Computed values

PET-MAD-S 1.6 (machine-learned potential) gives LaTiN2 [R-3m] a shear modulus (VRH average) of 119.2 GPa, a Hill Young's modulus E$_{H}$ of 292.6 GPa, a stiffness matrix element C11 of 297.0 GPa, a stiffness matrix element C12 of 81.73 GPa, a stiffness matrix element C13 of 120.0 GPa and a stiffness matrix element C33 of 403.5 GPa.